Simulation summary

With r²SCAN, we obtain for Ge substituting for Ga (site 1 of 3) in Ca4MgGa3 in P4/mmm (1 in 12) a lattice constant a of 5.247 Å, a lattice constant c of 7.381 Å, a mean distance from the doped site to its 8 nearest neighbours of 3.139 Å and a change in volume per atom of -0.309 %. With r²SCAN, we obtain for Ge$_{B}$ in B1 F5 Li2 in Fddd (1 of 4 replaced) a lattice constant a of 7.522 Å, a lattice constant b of 7.509 Å, a lattice constant c of 11.66 Å, a mean distance from the doped site to its 4 nearest neighbours of 1.804 Å and a change in volume per atom of 5.255 %. With PBEsol, we obtain for Si$_{As}$ in As1 Sb1 U1 in P4/nmm (1 of 8 replaced) a lattice constant a of 4.082 Å, a lattice constant c of 8.164 Å, a mean distance from the doped site to its 5 nearest neighbours of 2.891 Å and a change in volume per atom of -0.483 %. With HSE06, we obtain for Si$_{N}$ (site 3 of 3) in α-triphosphorus pentanitride in C2/c (1 of 30 replaced) a lattice constant a of 8.206 Å, a lattice constant b of 5.875 Å, a lattice constant c of 9.219 Å, a mean distance from the doped site to its 3 nearest neighbours of 2.142 Å and a change in volume per atom of 2.224 %. Calculations on Al3 In1 P3 Sb1 in Pmm2 with r²SCAN yield a lattice constant a of 4.063 Å, a lattice constant b of 4.066 Å and a lattice constant c of 11.51 Å. With r²SCAN, we obtain for Ni$_{Zr}$ in dizirconium silicide in I4/mcm (1 of 16 replaced) a lattice constant a of 6.548 Å, a lattice constant c of 5.303 Å, a mean distance from the doped site to its 15 nearest neighbours of 3.164 Å and a change in volume per atom of -2.299 %. With HSE06, we obtain for W$_{Y}$ in y-yttrium pyrosilicate (1 of 8 replaced) a lattice constant a of 5.026 Å, a lattice constant b of 8.025 Å, a lattice constant c of 7.304 Å and a change in volume per atom of -1.460 %. Calculations on Ag3 Al2 In1 Se6 in I$\bar{4}$ with r²SCAN yield a lattice constant a of 6.052 Å and a lattice constant c of 33.74 Å. Calculations on Ga1 In1 P1 Sb1 in I2$_{1}$2$_{1}$2$_{1}$ with r²SCAN yield a lattice constant a of 5.988 Å, a lattice constant b of 6.010 Å and a lattice constant c of 12.01 Å. With r²SCAN, we obtain for Ru substituting for Co (site 1 of 5) in Fe3Co5 in P4mm (1 in 20) a lattice constant a of 2.826 Å, a lattice constant c of 11.42 Å, a mean distance from the doped site to its 8 nearest neighbours of 2.502 Å and a change in volume per atom of 1.080 %. With r²SCAN, we obtain for Cu$_{Ni}$ in Ni1 Pt2 Zn1 in P4/mmm (1 of 8 replaced) a lattice constant a of 3.929 Å, a lattice constant c of 3.538 Å, a mean distance from the doped site to its 12 nearest neighbours of 2.696 Å and a change in volume per atom of 0.967 %. Calculations on Mg1 S3 Y2 in I4/mmm with r²SCAN yield a lattice constant a of 3.833 Å, a lattice constant c of 16.49 Å, a density of 4.089 g/cm³, a mean distance to the nearest neighbour of 2.651 Å and a shortest distance between two atoms of 2.582 Å.